r2SCAN run on single interstitial Mg atom in a-Si4O5N2, defect charge +1, energetically preferred site of each cell, arithmetic mean over cells (remark: a learned potential made the glass) finished: q_Bader(Mg) = 1.75 e, spin moment of the whole cell (N↑ − N↓) = 1 μB
r2SCAN run on added Mg atom in a-SiOCN (11% H), defect charge +1, energetically preferred site of each cell, arithmetic mean over cells (remark: the glass is a bond-switching model; charge or spin leaves the guest in some cells) finished: q_Bader(Mg) = 1.54 e, spin moment of the whole cell (N↑ − N↓) = 1 μB
r2SCAN run on cubic trinickel silicide (#221), Mg diffusing by the vacancy mechanism, substitutional on the Ni site, paired with V_Ni finished: q_Bader(Mg) at the transition state = 1.59 e, Mg magnetic moment at the saddle point = 0 μB, saddle-point relaxation volume = 4.7 Å³, shortest Mg-Ni interatomic distance at the saddle point = 2.35 Å, shortest Mg-Si interatomic distance at the saddle point = 2.61 Å
r2SCAN run on bixbyite indium oxide, nearest-neighbor Mg_In–Mg_In pair, charge 0, on the In site with 6 O at 2.13 to 2.23 Å, atom: Mg with 6 O at 2.04 to 2.12 Å, part of the defect finished: QTAIM atomic charge of Mg in the ground state = 1.69 e
r2SCAN run on rhombohedral perovskite lanthanum aluminate, nearest-neighbor Mg_Al–Hf_Al pair, charge 0, atom: Mg with 6 O at 1.95 to 2.01 Å, part of the defect finished: QTAIM atomic charge of Mg in the ground state = 1.66 e
r2SCAN run on Mg on Ru's site in amorphous Ru80P20, mean over sites (remark: a learned potential made the glass) finished: q_Bader(Mg) = 1.60 e, Bader atomic volume of Mg = 5.0 Å³, μ(Mg) = 0 μB, NN distance around Mg = 2.56 Å
r2SCAN run on beta-gallium oxide (#12), nearest-neighbor Sn_Ga–Mg_Ga pair, charge 0, on the Ga site with 6 O at 1.94 to 2.07 Å, atom: Mg with 6 O at 1.99 to 2.17 Å, part of the defect finished: QTAIM atomic charge of Mg in the ground state = 1.69 e
r2SCAN run on single interstitial Mg atom in a-Ta3N5, charge: +2, configurational average over supercells (remark: a learned potential made the glass) finished: Bader charge of Mg in the initial state of the migration = 1.73 e, total magnetic moment in the initial state of migration = 0.0 μB, d_min(Mg–X), X = any atom, migration initial state = 2.13 Å, elastic strain energy of the glass network at the start of migration = 0.99 eV
r2SCAN run on single interstitial Mg atom in a-ZrO2, defect charge +2, energetically preferred site of each cell, arithmetic mean over cells (remark: a learned potential made the glass) finished: q_Bader(Mg) = 1.76 e, spin moment of the whole cell (N↑ − N↓) = 0.0 μB
r2SCAN run on monoclinic ZrO2 (P21/c), Hf on Zr's site next to Mg on Zr's site, charge 0, atom: Mg with 7 O at 2.03 to 2.35 Å, part of the defect finished: QTAIM atomic charge of Mg in the ground state = 1.71 e
r2SCAN run on sapphire (alumina), nearest-neighbor Y_Al–Mg_Al pair, charge -1, atom: Mg with 6 O at 1.92 to 2.11 Å, part of the defect finished: QTAIM atomic charge of Mg in the ground state = 1.66 e